Calculated properties

Q: What does r2SCAN give for the neutral Al_Nb defect (14-fold site) in AlRu4Nb3 (P4/mmm, No. 123) (32-atom host supercell)?
A: The density of states within about 0.4 eV of the Fermi level is 0.701 states/eV per atom.

Task: estimate the SevenNet-0 (machine-learned potential) result for CuHf2Ge2 (C2/m, No. 12).
Answer: formation energy -0.56 eV per atom

Task: estimate the WC result for the Mg_Ca defect in PtCaF6 (R-3, No. 148) (substituted fraction x = 1/4).
Answer: substitution energy 1.82 eV

Q: What does r2SCAN give for Cr2NbHf2N5 (R3m, No. 160)?
A: The lattice constant a is 3.099 Å and the lattice constant c is 37.66 Å.

Q: What does HSE06 give for a two-dimensional (2D) nanosheet of Sn2O3 (R-3, No. 148) (2-layer stack)?
A: The electron affinity is 2.24 eV.

Q: What does HSE06 give for TiRhSi (Pnma)?
A: The elastic Debye temperature is 533.0 K.

Task: estimate the HSE06+D3 result for a two-dimensional (2D) nanosheet of Bi2CaS4 (R-3m, No. 166) (2-layer stack).
Answer: calculated band gap 2.06 eV

Q: What does PBEsol give for the (010) surface of Cu2GeS2Se (Imm2) (16.8 Å film)?
A: The density of states within about 0.2 eV of the Fermi level is 0.051 states/eV per atom.

Q: What does TASK give for the Cu_Mg defect in In2MgGeN4 (I-42m, No. 121) (substituted fraction x = 1/5)?
A: The net spin moment of the cell is 1 μB and the largest spin moment on one atom is 0.512 μB.

Q: What does HSE06 give for the neutral Vac_Cr defect in CrAsSe (Pca21, No. 29) (24-atom supercell, referenced to the pure elements) (remark: doubtful: it includes the strain energy of another functional's geometry)?
A: The formation energy is 3.96 eV.

Q: What does PBEsol+DMFT give for Rh2Mg2Sr (P4/mbm, No. 127)?
A: The largest lasting moment of a d shell in the paramagnet is 0.029 μB, the largest instantaneous moment of a d shell is 0.927 μB and the mass enhancement of the quasiparticles is 1.069.

Q: What does PBEsol give for a (10-10)-oriented film of ReBe2 (thickness of about 11 Å, with substitution of the outermost Be by Zn)?
A: The density of states within about 0.2 eV of the Fermi level is 0.473 states/eV per atom.